{"compound": "the reaction Al(acac)(CH3)2* → Al(acac)(CH3)* + CH3* on Al-terminated θ-CuAl2(001)", "system": "acac: acetylacetonate", "method": "RPBE//rev-vdW-DF2", "intrinsic activation energy of the surface step, from the adsorbed reactant [eV]": 0.63, "Ea,app (from the gas-phase reactant) [eV]": 0.39}
{"compound": "CH3CH2CH2C* dissociation to CH2CH2CH2C* + H* at the (0001) surface of ruthenium", "method": "rev-vdW-DF2", "remark": "this method missed its lab check", "intrinsic activation energy of the surface step, from the adsorbed reactant [eV]": 0.65}
{"compound": "elementary step BHOH* + * → BH* + OH* on Mo(111)", "method": "rev-vdW-DF2", "remark": "this method missed its lab check", "intrinsic activation energy of the surface step, from the adsorbed reactant [eV]": 0.49}
{"compound": "CHCHCHC* dissociation to CCHCHC* + H* at the (211) surface of iridium", "method": "r2SCAN+rVV10//rev-vdW-DF2", "remark": "the same calculation in rev-vdW-DF2 missed its lab check; the barrier may be far too high, as the path may not begin at the reactant's lowest pose", "intrinsic activation energy of the surface step, from the adsorbed reactant [eV]": 0.64}
{"compound": "Ta(CH3)2Cl2* → Ta(CH3)2Cl* + Cl* on the Si-terminated TaSi2(10-12) surface", "method": "RPBE//rev-vdW-DF2", "remark": "the surface itself rearranges", "intrinsic activation energy of the surface step, from the adsorbed reactant [eV]": 0.61}
{"compound": "reaction SiCH3* → CH3* + Si* on Si-terminated CoSi2(111) precovered with 16.1 Si per nm²", "system": "in-plane cell area 1.12 nm²", "method": "optB88-vdW//rev-vdW-DF2", "remark": "the same calculation in rev-vdW-DF2 missed its lab check on clean surfaces' barriers", "intrinsic activation energy of the surface step, from the adsorbed reactant [eV]": 1.86, "activation energy of the reverse reaction from the separately adsorbed products [eV]": 2.15, "TS energy shift, covered minus clean surface, gas-referenced [eV]": 1.08}
{"compound": "the reaction HCN* → CN* + H* on Si-terminated NbSi2(10-12)", "method": "RPBE//rev-vdW-DF2", "remark": "the surface itself rearranges; the barrier may be far too high, as the path may not begin at the reactant's lowest pose", "intrinsic activation energy of the surface step, from the adsorbed reactant [eV]": 1.19, "Ea,app (from the gas-phase reactant) [eV]": -0.17}
{"compound": "N–O bond scission of NO* to N* + O* over the Si termination of Mo3Si(110)", "method": "optB88-vdW//rev-vdW-DF2", "remark": "the same calculation in rev-vdW-DF2 missed its lab check; the saddle has no imaginary mode on a rigid slab", "intrinsic activation energy of the surface step, from the adsorbed reactant [eV]": 0.26}
{"compound": "CH2NC* dissociation to CHNC* + H* at the (0001) surface of cobalt", "method": "RPBE//rev-vdW-DF2", "intrinsic activation energy of the surface step, from the adsorbed reactant [eV]": 0.76}
{"compound": "reaction Ru(tmm)* → Ru* + tmm* on Al-terminated RuAl(100)", "system": "tmm: trimethylenemethane", "method": "RPBE//rev-vdW-DF2", "intrinsic activation energy of the surface step, from the adsorbed reactant [eV]": 1.68}
{"compound": "CH2CHCH* dissociation to CH2CCH* + H* at the (111) surface of copper", "method": "optB88-vdW//rev-vdW-DF2", "remark": "the same calculation in rev-vdW-DF2 missed its lab check", "intrinsic activation energy of the surface step, from the adsorbed reactant [eV]": 1.26}
{"compound": "AlFI2(a) → AlFI(a) + I(a) on NiAl(110)-Al/Ni", "method": "optB88-vdW//rev-vdW-DF2", "remark": "the same calculation in rev-vdW-DF2 missed its lab check; a bond is so stretched that an adsorbate may be little more than its pieces", "intrinsic activation energy of the surface step, from the adsorbed reactant [eV]": 0.10}
{"compound": "reaction cyclo[CH2CH2CHCHCH]* → CpH* + H* on N-terminated ε-TaN(10-11)", "method": "r2SCAN+rVV10//rev-vdW-DF2", "remark": "the same calculation in rev-vdW-DF2 missed its lab check; the barrier may be too low, as DFT didn't follow the whole path", "intrinsic activation energy of the surface step, from the adsorbed reactant [eV]": 0.92}
{"compound": "the reaction chd* → cyclo[CH2CHCHCHCHCH]* + H* on Al-terminated Al3Ti(110)", "system": "chd: 1,3-cyclohexadiene", "method": "optB88-vdW//rev-vdW-DF2", "remark": "the same calculation in rev-vdW-DF2 missed its lab check", "intrinsic activation energy of the surface step, from the adsorbed reactant [eV]": 0.96, "Ea,app (from the gas-phase reactant) [eV]": 0.13}
{"compound": "decomposition of surface-bound SiIN(CH3)2 to surface-bound N(CH3)2 and SiI on silicon-terminated tetragonal WSi2(112)", "method": "optB88-vdW//rev-vdW-DF2", "remark": "the same calculation in rev-vdW-DF2 missed its lab check", "intrinsic activation energy of the surface step, from the adsorbed reactant [eV]": 0.13}
{"compound": "the reaction RhCl(PF3)2* → RhCl(PF3)* + PF3* on Rh(111) precovered with 5.1 H per nm²", "system": "1.57 nm² cell", "method": "optB88-vdW//rev-vdW-DF2", "remark": "the same calculation in rev-vdW-DF2 missed its lab check on clean surfaces' barriers; it may split as it lands", "intrinsic activation energy of the surface step, from the adsorbed reactant [eV]": 0.28}